{"compound": "W₃Ru", "space_group": "No. 71", "method": "SevenNet-l3i5 (machine-learned potential)", "lowest q = 0 optical phonon frequency ν_opt (minus sign if imaginary) [1/cm]": 79.67}
{"compound": "ScZrRuFe", "space_group": "No. 216", "system": "-0.75% equibiaxial strain in (001)", "method": "r²SCAN", "lowest q = 0 optical phonon frequency ν_opt (minus sign if imaginary) [1/cm]": 190.5}
{"compound": "In₂Al₂NSb₃", "space_group": "No. 38", "method": "HSE06", "lowest q = 0 optical phonon frequency ν_opt (minus sign if imaginary) [1/cm]": -60.87}
{"compound": "PtPd₂Al", "space_group": "No. 123", "system": "in the PtPd₂In lattice", "method": "PET-MAD-S 1.6 (machine-learned potential)", "lowest q = 0 optical phonon frequency ν_opt (minus sign if imaginary) [1/cm]": 84.63}
{"compound": "Sc3In3Ga2N8", "space_group": "P2/m", "system": "-1.2% biaxial strain in the (010) plane", "method": "r²SCAN", "lowest q = 0 optical phonon frequency ν_opt (minus sign if imaginary) [1/cm]": 101.5, "average electronic part of the relative permittivity": 8.338, "long-wavelength index of refraction (isotropic average)": 2.888}
{"compound": "Rb2CdThSe4", "space_group": "P2/m", "method": "GGA-PBEsol", "lowest q = 0 optical phonon frequency ν_opt (minus sign if imaginary) [1/cm]": 36.37, "average electronic part of the relative permittivity": 6.011, "long-wavelength index of refraction (isotropic average)": 2.452}
{"compound": "Mg₄P₂O", "space_group": "No. 139", "method": "LDA", "lowest q = 0 optical phonon frequency ν_opt (minus sign if imaginary) [1/cm]": 127.7, "average electronic part of the relative permittivity": 8.236, "long-wavelength index of refraction (isotropic average)": 2.870}
{"compound": "Fe₂CoPd₃", "space_group": "No. 10", "method": "PET-OMat-S (machine-learned potential)", "lowest q = 0 optical phonon frequency ν_opt (minus sign if imaginary) [1/cm]": 72.33}
{"compound": "LaGaSi₂", "space_group": "No. 164", "system": "in the LaAlSi₂ lattice", "method": "PET-MAD-S 1.6 (machine-learned potential)", "lowest q = 0 optical phonon frequency ν_opt (minus sign if imaginary) [1/cm]": 37.01}
{"compound": "MgZn4SSe4", "space_group": "I-4m2", "system": "+2% uniaxial strain along [001]", "method": "r²SCAN", "lowest q = 0 optical phonon frequency ν_opt (minus sign if imaginary) [1/cm]": 49.43}
{"compound": "K₃ClBr₂", "space_group": "No. 164", "method": "LDA", "lowest q = 0 optical phonon frequency ν_opt (minus sign if imaginary) [1/cm]": 66.64}
{"compound": "BaPd₃Au₂", "space_group": "No. 191", "method": "GGA-PBEsol", "lowest q = 0 optical phonon frequency ν_opt (minus sign if imaginary) [1/cm]": 39.76, "basal-plane resistivity due to electron-phonon scattering at 300 K [micro-ohm cm]": 31.64, "phonon resistivity ρph parallel to c at T = 300 K [micro-ohm cm]": 11.87, "electron mean free path at 300 K [nm]": 12.08}